DFT results

* TaW in Cmmm, orthorhombic, (010) surface plane, 6.9 Å film: r²SCAN electronic density of states near the Fermi level (within about 0.2 eV) 0.879 states/eV per atom
* RuNiSi₂ in Pmn2₁, orthorhombic, (010) surface plane, 16.4 Å film: r²SCAN γ_surf 2.93 J/m²
* Ti₂CSi in Imm2, orthorhombic, (100) surface plane, 5.9 Å film: PBEsol WF 4.14 eV
* CaZn₅ in P6/mmm, hexagonal, Al_Zn defect (6-fold site), 6.67% Al: PBE (remark: doubtful) electronic density of states near the Fermi level (within about 0.4 eV) 0.300 states/eV per atom
* Sb₂Se₂Te in R3̄m, rhombohedral, isolated sheet, 3 layers: HSEsol ionization potential 5.34 eV
* Sb₂Ge₃O₉ in P6₃/m, hexagonal: HSE06@PBE calculated lowest direct band-gap energy E_dir 4.743 eV
* Sc₂S₂Se in I4̄m2, tetragonal: LDA cell volume per atom 22.8 Å³/atom
* Ge₂CO₂ in I4̄m2, tetragonal: PBE+D3(BJ) direction-averaged optical dielectric constant 5.010, static refractive index n(0) averaged over directions 2.238
* HfSn₂GeSi₂N₈ in Pm, monoclinic: GLLB-SC (remark: doubtful) direction-averaged hole mass mh (harmonic mean) 1.457 m₀
* NbCrC in P4/nmm, (100) surface, 6.2 Å film: PBEsol magnetic moment per atom 0.14 μB per atom
* BiAsSb2S6 in Cm: LDA (remark: doubtful: it relaxed to a cell whose proportions differ from the given one's by over 8%) B0 32 GPa
* AuInTe2 in P3m1, (11-20) surface, 9.1 Å film: LDA ionization potential 5.28 eV
* TiTaSi₄ in Amm2, orthorhombic: r²SCAN electronic density of states near the Fermi level (within about 0.4 eV) 0.386 states/eV per atom
* MgCaO2 in R-3m, (10-10) surface, 5.5 Å film: PBE electron affinity (EA) 1.68 eV
* MgCdPCl in I2₁2₁2₁, orthorhombic, Se_P defect, 1 in 8: PBE unit cell dimension a 6.004 Å, lattice parameter b 6.378 Å, unit-cell edge length c 11.96 Å, ⟨d⟩ from the doped site to its 4 NNs 2.645 Å, ΔV_atom/V_atom 1.566 %
* NiAs-type CrSb in P63/mmc, (10-10) surface, 13.9 Å film: r²SCAN electronic density of states near the Fermi level (within about 0.2 eV) 0.415 states/eV per atom, maximum atom-resolved spin moment 3.329 μ_B